[rVV10] Cs4Os8O23N (space group C2, #5): DOS near E_F (about ±0.4 eV) = 0.543 states/eV per atom
[r2SCAN] CoNiSi4 (space group R-3m, #166), neutral Co-on-Ni antisite defect (Co_Ni), 48 atoms per supercell: DOS near E_F (about ±0.4 eV) = 0.196 states/eV per atom
[revPBE] Ga3AsSb2 (space group P3m1, #156) (remark: doubtful): DOS near E_F (about ±0.4 eV) = 0.052 states/eV per atom
[PBE] WMoB4 (space group P-6m2, #187): DOS near E_F (about ±0.4 eV) = 0.275 states/eV per atom